First-principles data

| crystal | symmetry | system | theory | remark | closest nickel–oxygen distance, charge state +2 [angstrom] | Ni off-site displacement, q = +2 [angstrom] |
|---|---|---|---|---|---|---|
| rutile TiO2 | P42/mnm | Ni on Ti's site | DFT-HSE06 | this charge state isn't settled | 1.82 | 0.18 |